Computed values

At the DD-r2SCANH level, a Si dopant on an O site (SiO) in rock-salt barium oxide (Fm$\bar{3}$m, No. 225) (3.7% Si) shows a total magnetization of the cell of 2 Bohr magnetons and a maximum local spin moment of 0.478 Bohr magnetons. At the PBEsol level, a Fe dopant on a Ti site (FeTi) in titanium dioxide-II (1 in 8) shows a total magnetization of the cell of 4 Bohr magnetons and a maximum local spin moment of 2.928 Bohr magnetons. According to LDA, a Ga dopant on a Si site (GaSi) in Cs$_{2}$SiF$_{6}$ (cesium hexafluorosilicate) (Fm$\bar{3}$m, No. 225) (1 in 4) has a total magnetization of the cell of 0.998 Bohr magnetons and a maximum local spin moment of 0.122 Bohr magnetons. At the PBEsol level, a neutral Ti antisite on the Ni site (TiNi) in Zr$_{2}$TiNi$_{4}$Sb$_{4}$ (I$\bar{4}$2m, No. 121) (33-atom cell) (remark: doubtful) shows a total magnetization of the cell of 0.190 Bohr magnetons and a maximum local spin moment of 0.084 Bohr magnetons. At the r2SCAN+rVV10 level, Si substituting for P (site 1 of 2) in Al5P2As2Sb (R3m) (1 in 8) (remark: doubtful: the moment doesn't fit the electron count, so bands are partly filled on this k-mesh) shows a total magnetization of the cell of 0.556 Bohr magnetons and a maximum local spin moment of 0.061 Bohr magnetons. At the PBEsol level, Bi substituting for Se (site 2 of 2) in RbSe (P31m) (1 in 18) shows a total magnetization of the cell of 0.999 Bohr magnetons and a maximum local spin moment of 0.297 Bohr magnetons. At the PBEsol+SOC level, a Pt dopant on a Zn site (PtZn) in kesterite copper zinc germanium sulfide (1 in 5) (remark: doubtful) shows a total magnetization of the cell of 0.280 Bohr magnetons, a maximum local spin moment of 0.074 Bohr magnetons and a largest single-atom μ$_{orb}$ (magnitude) of 0.024 Bohr magnetons. According to r2SCAN, an As dopant on an O site (AsO) in zircon-type ZrSiO$_{4}$ (1 in 32) has a total magnetization of the cell of 1 Bohr magnetons and a maximum local spin moment of 0.333 Bohr magnetons. According to LDA+SOC, a Bi dopant on a Te site (BiTe) (next to 4 Y) in SrY$_{2}$Te$_{4}$ (Cmcm, No. 63) (1 in 16) (remark: doubtful) has a total magnetization of the cell of 0.466 Bohr magnetons, a maximum local spin moment of 0.087 Bohr magnetons and a largest single-atom μ$_{orb}$ (magnitude) of 0.011 Bohr magnetons. According to vdW-DF-C09, a Ba dopant on a Rb site (BaRb) in RbICl (P$\bar{1}$, No. 2) (1 in 10) has a total magnetization of the cell of 1 Bohr magnetons and a maximum local spin moment of 0.447 Bohr magnetons. According to optPBE-vdW, a Cu dopant on a Ge site (CuGe) (site 2 of 2) in α-germanium nitride (1 in 12) (remark: doubtful: the moment doesn't fit the electron count, so bands are partly filled on this k-mesh) has a total magnetization of the cell of 2.5 Bohr magnetons and a maximum local spin moment of 0.666 Bohr magnetons. At the LDA level, the neutral As vacancy (VAs) (site 2 of 6) in GaAlAs$_{2}$ (P3m1, No. 156) (36-atom cell) (remark: doubtful) shows a total magnetization of the cell of 0.231 Bohr magnetons and a maximum local spin moment of 0.047 Bohr magnetons. According to LDA+U, a Cr dopant on a Si site (CrSi) (site 3 of 3) in delta-strontium metasilicate (1 in 6) has a total magnetization of the cell of 2 Bohr magnetons and a maximum local spin moment of 1.887 Bohr magnetons. According to r2SCAN, a neutral Ag vacancy in KAg3CdC6N6 (P312) (34-atom cell) has a total magnetization of the cell of 1 Bohr magnetons and a maximum local spin moment of 0.212 Bohr magnetons. At the r2SCAN level, a Sb dopant on a S site (SbS) in CuBSSe (Cc, No. 9) (1 in 10) shows a total magnetization of the cell of 1 Bohr magnetons and a maximum local spin moment of 0.122 Bohr magnetons. According to PBEsol, a H dopant on an O site (HO) (4-fold site) in Ba$_{2}$UCuO$_{6}$ (I4/m, No. 87) (1 in 18) has a total magnetization of the cell of 2 Bohr magnetons and a maximum local spin moment of 0.469 Bohr magnetons. According to r2SCAN, a Rh dopant on a Zr site (RhZr) in K2NiF4-type Ba$_{2}$ZrO$_{4}$ (1 in 5) has a total magnetization of the cell of 1 Bohr magnetons and a maximum local spin moment of 0.496 Bohr magnetons. According to r2SCAN, the neutral Ag vacancy (VAg) (5-fold site) in Ag$_{2}$CuPO$_{4}$ (P1, No. 1) (32-atom cell) has a total magnetization of the cell of 1 Bohr magnetons and a maximum local spin moment of 0.371 Bohr magnetons. According to PBEsol, Cr substituting for Ga in rhombohedral LaGaO3 (R-3c) (1 in 8) has a total magnetization of the cell of 3 Bohr magnetons and a maximum local spin moment of 2.407 Bohr magnetons. At the PBEsol level, Na substituting for Ge in HfGeO4 (C2/c) (1 in 4) (remark: doubtful: it relaxed to a cell whose proportions differ from the given one's by over 8%) shows a total magnetization of the cell of 3 Bohr magnetons and a maximum local spin moment of 0.357 Bohr magnetons. According to r2SCAN+D3(BJ), a Sn dopant on a Bi site (SnBi) (7-fold site) in Bi$_{2}$OSF$_{2}$ (Pmc2$_{1}$, No. 26) (1 in 8) has a total magnetization of the cell of 1 Bohr magnetons and a maximum local spin moment of 0.162 Bohr magnetons. According to TASK, a Se dopant on a Br site (SeBr) (site 2 of 3) in a sheet of AuAlClBr$_{3}$ (1 in 18) has a total magnetization of the cell of 1 Bohr magnetons and a maximum local spin moment of 0.427 Bohr magnetons. According to PBEsol, As substituting for O (site 4 of 4) in BaH2I2O7 (C2/c) (1 in 14) has a total magnetization of the cell of 1 Bohr magnetons and a maximum local spin moment of 0.183 Bohr magnetons. At the r2SCAN level, the neutral B vacancy (VB) in Ga$_{2}$Al$_{3}$BN$_{6}$ (R3, No. 146) (48-atom cell) shows a total magnetization of the cell of 3 Bohr magnetons and a maximum local spin moment of 0.539 Bohr magnetons. At the HISS level, Mn substituting for V in FeV2O4 (Fd-3m) (1 in 8) shows a total magnetization of the cell of 2 Bohr magnetons and a maximum local spin moment of 3.744 Bohr magnetons. According to PBEsol, an As dopant on a Po site (AsPo) in Ba$_{2}$CdPoO$_{6}$ (Fm$\bar{3}$m, No. 225) (1 in 4) has a total magnetization of the cell of 1.074 Bohr magnetons and a maximum local spin moment of 0.155 Bohr magnetons. According to HSE06, a Pt dopant on a Cu site (PtCu) in CuPS$_{3}$ (P4$_{2}$/mnm, No. 136) (12.5% Pt) has a total magnetization of the cell of 1 Bohr magnetons and a maximum local spin moment of 0.399 Bohr magnetons. According to r2SCAN, a Ga dopant on a Zn site (GaZn) (site 5 of 5) in Mg$_{3}$Zn$_{5}$S$_{5}$Te$_{3}$ (P3m1, No. 156) (1 in 15) (remark: doubtful: the moment doesn't fit the electron count, so bands are partly filled on this k-mesh) has a total magnetization of the cell of 0.875 Bohr magnetons and a maximum local spin moment of 0.207 Bohr magnetons. According to PBEsol, a Eu dopant on a La site (EuLa) in double perovskite MgLa$_{2}$TiO$_{6}$ (1 in 8) has a total magnetization of the cell of 6 Bohr magnetons and a maximum local spin moment of 6.075 Bohr magnetons. According to r2SCAN+rVV10, a Sb dopant on a Mn site (SbMn) in Li$_{2}$MnSnSe$_{4}$ (I$\bar{4}$, No. 82) (1 in 4) (remark: doubtful: the moment doesn't fit the electron count, so bands are partly filled on this k-mesh) has a total magnetization of the cell of 4.357 Bohr magnetons and a maximum local spin moment of 4.426 Bohr magnetons. According to PBEsol, neutral H in an interstitial position (H$_\text{i}$) in ZrVSi$_{2}$O$_{7}$ (C2, No. 5) (33-atom cell) has a total magnetization of the cell of 8 Bohr magnetons and a maximum local spin moment of 2.324 Bohr magnetons. According to r2SCAN+D3(BJ)-ATM, a Ru dopant on a Cu site (RuCu) in L12 PdCu$_{3}$ (Pm$\bar{3}$m, No. 221) (1 in 24) (remark: doubtful) has a total magnetization of the cell of 2.622 Bohr magnetons.